Ca1 Pd3 Zn2 [P6/mmm]; DFT (PBEsol); D_calc: 7.84 g/cc; density of states at the Fermi energy: 0.30 per eV per atom
Ca2 F10 Hg3 Zn2 [P-1]; DFT (r2SCAN); D_calc: 6.28 g/cc; energy relative to competing phases: 74 meV per atom; cohesive energy: 3.67 eV atom⁻¹
Ba2NiO3 [Immm]; DFT (r2SCAN); D_calc: 6.39 g/cc; energy relative to competing phases: 40 meV per atom; cohesive energy: 5.13 eV atom⁻¹
Pt1 S1 Si1 [P213]; DFT (r2SCAN); D_calc: 8.65 g/cc; energy relative to competing phases: 36 meV per atom; cohesive energy: 5.23 eV atom⁻¹
Ba3SbBr3 [Pm-3m]; r2SCAN+rVV10; D_calc: 4.19 g/cc; energy relative to competing phases: 69 meV per atom; cohesive energy: 4.06 eV atom⁻¹
SrTeO3 [Pc], no spin; DFT (r2SCAN); D_calc: 4.96 g/cc; cohesive energy: 4.53 eV atom⁻¹ [measured: SrTeO3 (phase not stated): density = 4.82 g/cm³]
Li1 Rh2 Sb1 [F-43m]; DFT (r2SCAN); D_calc: 9.25 g/cc; energy relative to competing phases: 340 meV per atom; cohesive energy: 4.01 eV atom⁻¹; density of states at the Fermi energy: 0.78 per eV per atom
Na1 Nb1 Te2 [P-6m2]; r2SCAN+rVV10; D_calc: 6.10 g/cc; cohesive energy: 3.98 eV atom⁻¹
Ca1 Pd2 Si2 [I4/mmm]; DFT (r2SCAN); D_calc: 5.91 g/cc; energy relative to competing phases: -47 meV per atom; cohesive energy: 4.74 eV atom⁻¹; density of states at the Fermi energy: 0.51 per eV per atom
Cs4 Ga5 Pd1 [I4mm]; DFT (r2SCAN); D_calc: 5.12 g/cc; energy relative to competing phases: 120 meV per atom; cohesive energy: 2.27 eV atom⁻¹; density of states at the Fermi energy: 0.58 per eV per atom
tantalum dihydride [P63mc]; DFT (r2SCAN); D_calc: 13.19 g/cc; cohesive energy: 4.33 eV atom⁻¹; density of states at the Fermi energy: 0.21 per eV per atom
B1 Be3 Cr2 [P63/mmc]; DFT (PBEsol); D_calc: 4.90 g/cc; density of states at the Fermi energy: 0.38 per eV per atom
K2CoCuH6 [Fm-3m]; DFT (r2SCAN); D_calc: 3.41 g/cc; cohesive energy: 2.49 eV atom⁻¹
YbPdAl [Pnma]; DFT (r2SCAN); D_calc: 8.65 g/cc; energy relative to competing phases: -28 meV per atom; cohesive energy: 4.09 eV atom⁻¹; density of states at the Fermi energy: 0.91 per eV per atom
LaNiSbH2 [P63/mmc]; DFT (r2SCAN); D_calc: 7.27 g/cc; energy relative to competing phases: -45 meV per atom; cohesive energy: 3.93 eV atom⁻¹; density of states at the Fermi energy: 0.11 per eV per atom
Cs3AuO [P63/mmc]; r2SCAN+rVV10; D_calc: 5.71 g/cc; energy relative to competing phases: -16 meV per atom; cohesive energy: 2.67 eV atom⁻¹